Computed values

amorphous Al2O3 with 7.2 × 10¹⁴ F atoms/cm², etch step *AlF + *O + HF(g) + HF(g) → *AlF-F + *O-H + HF(g) (HF splitting its H-F bond over AlF and O, with a second HF as the proton's relay), at a site with one Al whose initial F bond is 1.78 Å and whose O bonds are 1.80, 1.88, 1.88 and 1.88 Å, lateral cell area 1.11 nm² by r2SCAN+rVV10 (remark: one patch of a glass that a learned potential made; one site of one small amorphous model; the surface is metastable, as it has a lower form; charges from the smooth valence density) → Bader effective charge of the reacting O atom at the reaction's saddle point -1.60 e, Bader effective charge of the reacting Al atom at the reaction's saddle point 2.54 e